Computed values

When adsorbed atomic Cl on the (111) surface of Co [Fm-3m] (unreconstructed, with the B step (close-packed, with a triangular microfacet), on the vicinal (332) surface with terraces 11.3 Å wide, one Cl per 7.3 Å of step, with Cl at the step, in an hcp hollow, bonded to 1 Co of the step's edge and 2 Co of the terrace) is calculated with DFT-PBEsol, the magnetic moment on the Cl atom is 0.1 Bohr magnetons.